Formula  Symmetry  Case  Method  Remark  Result
amorphous In-Ga-Zn oxide (In:Ga:Zn = 4:2:3)  -  O atom (bonded to 2 Ga and 1 Zn; 2.69 Å from the defect) at interstitial H (charge -1; as H on metal; nearest metals In at 1.8 Å, Ga at 2.3 Å, Ga at 2.7 Å, Zn at 2.8 Å and Zn at 3.0 Å)  r²SCAN  not checked against measurements; a learned potential made the glass; usually not the lowest form at this charge; without the cell's charged background, about 0.2 eV higher per unit of positive charge; with the core hole its sign may differ  O 1s binding energy shift in the initial-state approximation, relative to the O mean in the pristine film 0.31 eV; ΔE$_{B}$(O 1s, initial state) with respect to the same site in the defect-free cell -0.10 eV
Σ3 (112) symmetric tilt grain boundary about the [1-10] axis in CsCl-type NiAl, with P substituting for Ni  -  areal solute density 2.49 atoms/nm²  PBEsol + Landauer transport  the same calculation in r2SCAN missed its lab check on pure metals' clean boundaries; may not be converged  solute-induced increase in specific grain boundary resistance 0.428 fΩ m²; area-normalized resistance 0.709 fΩ m²; average electron reflection coefficient 42.7 %; Landauer G/A 0.6022 ×10¹⁵ S/m²
TiSi2  Fddd  free-standing 1.7 nm thick (001) film, with a the shortest axis and c the longest, 8 atomic layers, with 5.1 F atoms/nm² adsorbed in an ordered layer on the top face  PBEsol on rescaled r2SCAN geometries  -  electronic density of states D(E$_{F}$) per atom of the conducting material 0.366 states/(eV atom)
magnesium replacing one host atom in the outermost plane of the palladium (100) surface  -  -  rev-vdW-DF2  -  height of the magnesium atom over the uppermost atoms of the pristine surface 0.10 Å; Δr(Mg) relative to the lattice site 0.10 Å; shortest Mg–Pd distance 2.77 Å; Mg Bader charge 1.44 e; maximum host-atom displacement 0.05 Å
Mn-for-Ni substitution at the coincidence-site-lattice interface of NiAl(110) with O-terminated α-quartz SiO$_{2}$(0001)  -  1 solute per 1.74 nm², 15:8 surface unit cell match, twist angle 30°, SiO$_{2}$ strain 2.9% and 0.8%  r²SCAN  not checked against measurements; an idealized interface, with no sites tried inside the SiO2; the partner has distorted; the conductor would break within itself first; the fracture surfaces are metastable; the bare oxygen-rich face may have a lower form  energy to move a solute from a substitutional site in bulk NiAl to the NiAl fracture surface (negative if bound) -2.03 eV
gas-phase dissociation Mo(NtBu)Br2 → Mo(NtBu)Br + Br  -  -  PBE0-D3(BJ)//ωB97X-D3(BJ)  not checked against measurements  bond dissociation energy D_0 3.64 eV
first intermediate in the aqueous cleavage of the Si-N bond of Si(NH2)2-NH in the ring Si(NH2)2NH(SiH2NH) (a cluster model of silicon nitride) by H3PO4  -  3 further explicit waters, etchant at 1 mol/L, associative path; at this point: adduct  B3LYP-D4/C-PCM  -  Si-N bond distance (bond to the leaving group) 1.863 Å; internuclear separation R(Si–O) of the new bond 1.708 Å; angle between the newly formed bond and the leaving-group bond 97 deg
B$_{2}$H$_{6}$/α-cristobalite SiO$_{2}$(101), surface groups: 2.4 OSiMe3 nm⁻² + 2.4 OH nm⁻²  -  undissociated, 0.61 molecules/nm²  r2SCAN+rVV10  one of several forms of this termination  shortest nonbonded H···H distance between adsorbate and surface 2.14 Å; maximum change in B–H bond length upon adsorption 0.008 Å
Ni(CO)$_{3}$(NH$_{3}$)⁺ → CO⁺ + Ni(CO)$_{2}$(NH$_{3}$) (gas phase)  -  -  ωB97M-V//ωB97X-D3(BJ)  not checked against measurements; the double hybrid and the other functionals disagree  energy of dissociation at 0 K 8.48 eV
the reaction SiI3N(C(CH3)(NCH(CH3)2))(CH(CH3)2)* → iPr-amd* + SiI3* on Si-terminated CoSi2(111)  -  iPr-amd: N,N'-diisopropylacetamidinate  RPBE//rev-vdW-DF2  a lower, chelated state may have been missed; the reactant is unbound in this method, so this means little  activation energy from the adsorbed reactant 2.01 eV
silicon-I  -  Zn at a substitutional site, charge 0, spin 1, about C3v symmetry, nucleus: Si with 4 Si at 2.35 to 2.37 Å, 3.84 Å from the atom with the most spin, mean of 6 alike  DD-PBE0 on HSE06 geometries  the ground state is unsure; sensitive to the k-mesh  integrated spin magnetization in the atom's Voronoi volume 0.036 electrons
vacancy on an O site in a stack of (010)-oriented monoclinic HfO$_{2}$ between W(110) electrodes, enriched by 5.6 O atoms per square nanometre  -  9.1 angstrom from the electrode's outer atomic plane at interface no. 2, inside monoclinic HfO$_{2}$, bonding partners 3 Hf, 9.4×10¹³ per square centimetre  HSE  one site in one model; another charge is nearly as low  defect charge state q at the Fermi level of the electrode 1 e; change in the electrode's Bader electron count caused by the defect 0.40; shortest cross-vacancy Hf-Hf distance 3.46 Å
a free-standing (111) film of 5 cation layers cut from polar orthorhombic (Pca21) Hf0.5Zr0.5O2  -  polar axis c, Hf and Zr in alternate planes, with 3 H2O taken up on each face and 1 × (H⁺ taken off on the positive face and H⁺ added on the negative face) per 45 Å² cell  r2SCAN+rVV10  the same calculation in HSE06 missed its lab check; sensitive to the arrangement of H; the k-mesh can miss a band edge  ionisation energy from the bulk band edge (polarisation's positive face) 7.08 eV; ionization energy from the bulk VBM at the negative polar surface 6.08 eV
Σ25 (430)[001] symmetric tilt grain boundary in rock-salt ZrN  -  -  RPBE  not checked against measurements; may depend on the cell's size  interfacial energy of the grain boundary 1.607 J m-2
indium nitride  P6$_{3}$mc, no. 186  Tl_In at the (10-10) IDB* inversion domain boundary, defect charge of 0  PBEsol on r2SCAN geometries  not checked against measurements  E$_{seg}$ at the site nearest the fault plane, negative for binding -0.028 eV
perovskite modification of GdScO$_{3}$  -  (001) epilayer, biaxial strain +2%, SG P21/m, pseudocubic a ≤ b, single domain, T = 0 K, const. strain  LDA  not checked against measurements  effective out-of-plane k value over ±1 MV/cm 21.2; out-of-plane ΔP at 1 MV/cm 1.79 μC cm⁻²; out-of-plane energy storage density at 1 MV/cm 0.89 J/cm³
clean Pt(111) slab  -  etch step ClF3(g) → ClF (on 1 Pt) + 2 F (each on 1 Pt) (ClF3 breaking its Cl-F bond), 1.07 nm² slab cell  r2SCAN+rVV10  not checked against measurements; no saddle was found  activation barrier from the start of the path 0.00 eV
amorphous InGaZnO4  -  O atom (bonded to 3 In and 1 Zn at 2.06 to 2.41 Å), defect-free, quenched sample 1  HSE06 on r2SCAN geometries  such values missed their lab check; a learned potential made the glass; the sign means little, as η is near 1  C_Q(¹⁷O) -2.29 MHz
SiO$_{2}$ on (001) silicon  -  Si dangling bond (backed by three Si, a model of the Pb1 centre) near the interface, 0.6 Å into the Si from interface 2, total charge 0, reaction: Si-H + NH3 → Si-NH2 + H2  HISS  one path at one site in one model; an end point may not be fully relaxed; more than one step, with one saddle converged; the path dips below its start; not checked against measurements  forward activation energy 0.97 eV
polar orthorhombic (Pca21) Hf0.5Zr0.5O2 with Ca on 3.12% of the cation sites and compensating vacancies on 1.56% of the O sites  -  clamped to the polar phase's (001) plane at -3% biaxial strain, in its own lowest orientation, one quasi-random Zr16Hf15CaO63 cell  r²SCAN  not checked against measurements  energy relative to the polar orthorhombic Pca2_1 film -60.2 meV per formula unit
the gas-phase reaction SnMe4 + H2O → SnMe3(OH) + CH4  -  -  ωB97M(2)//PBE0-D3(BJ)  not checked against measurements  heat of reaction at 298 K (ΔH, negative if exothermic) -53.6 kJ mol⁻¹
zirconium dioxide  Pca2$_{1}$, no. 29  Pt in an interstitial position, growth conditions chosen to minimise the dopant's formation energy, Pt chemical potential 0 eV referenced to the element  r2SCAN with HSE06 band edges  a lower state may be missing; an unsure finite-size correction; not checked against measurements  defect formation energy ΔH$_{D}$,q (q = +4, E$_{F}$ = E$_{V}$) -3.00 eV
Cu (fcc) sigma-3 (112)[1-10] symmetric tilt grain boundary containing C  -  one impurity atom per 0.63 nm²  r²SCAN  only its sign was checked against measurements  solute-induced change in the work of separation per solute atom in the Rice-Wang model, lowest-energy site on either fracture surface (negative = embrittling) -0.19 eV; change in work of separation per area, solute in the most favourable surface site on either side of the fracture -0.05 J m-2
B atom occupying the N lattice site of a freestanding h-BN single layer  -  -  HSE  -  stable defect charge q (E$_{F}$ = midgap) 0.00 e; q$_{max}$ (stable charge states) 0.00 e; most negative stable charge state -1 e